{"compound": "AgCuF3", "space_group": "Pnma, No. 62", "method": "DFT (PBE)", "largest atomic moment [μB]": 0.62, "magnetisation [T]": 0.00, "lead of parallel spins over the best other order [meV per magnetic atom]": -59}
{"compound": "Cl2Cs2GeI4", "space_group": "I4/mmm, No. 139", "method": "r2SCAN+rVV10", "net moment [μB per atom]": 0.00}
{"compound": "CuGe2Li2Ni3", "space_group": "R3m, No. 160", "method": "r2SCAN meta-GGA", "energy of formation [eV per atom]": -0.28}
{"compound": "AsLi6Sb", "space_group": "P-6m2, No. 187", "method": "HSE06 hybrid DFT", "energy of formation [eV per atom]": -0.75}
{"compound": "Li3MnN3Sr", "space_group": "R-3, No. 148", "method": "r2SCAN meta-GGA", "net moment [μB per atom]": 0.00}
{"compound": "Cs9Cr5O12Cl12", "space_group": "I4/m", "method": "r2SCAN+U", "energy of formation [eV per atom]": -1.84}
{"compound": "Co3Eu2P4Ru", "space_group": "C222, No. 21", "method": "r2SCAN meta-GGA", "volume [Å³ per atom]": 16.0}
{"compound": "AlCuK2P2", "space_group": "Ibam, No. 72", "method": "r2SCAN meta-GGA", "electronic permittivity by r2SCAN": 7.06}
{"compound": "CrF6K3", "space_group": "R-3, No. 148", "method": "r2SCAN+U", "calculated least direct gap [eV]": 4.28}
{"compound": "Cs5AgTe2Se", "space_group": "Cccm", "method": "r2SCAN meta-GGA", "net moment [μB per atom]": 0.00}
{"compound": "Li5N4Re", "space_group": "Pmmn, No. 59", "method": "r2SCAN meta-GGA", "energy of formation [eV per atom]": -0.80}
{"compound": "BaHPO4·H2O", "space_group": "P1, No. 1", "method": "r2SCAN+rVV10", "density [g/cm³]": 3.73, "cohesive energy [eV/atom]": 4.85}
{"compound": "O2SSc2", "space_group": "P63/mmc, No. 194", "method": "r2SCAN+rVV10", "net moment [μB per atom]": 0.00}
{"compound": "Cl3MnMoS", "space_group": "C2/c, No. 15", "method": "r2SCAN+U", "density [g/cm³]": 3.52}
{"compound": "In2Po2Te", "space_group": "Imm2", "method": "r2SCAN+rVV10", "volume [Å³ per atom]": 37.7}
{"compound": "CrLi2O3", "space_group": "P-1, No. 2", "method": "r2SCAN+U", "calculated band gap [eV]": 0.06}